Computed values

Compound; Space group; Theory; Neel temperature [K]; T_ord (mean field) [K]; Asymptotic Curie temperature [K]; Width of the magnon spectrum [meV]; max. magnon speed [km s⁻¹]; Minimum magnon velocity v_min [km s⁻¹]
Cl8H2NaRe; P-1; r2SCAN+rVV10; 44; 70; 64; 28; 2.7; 0.85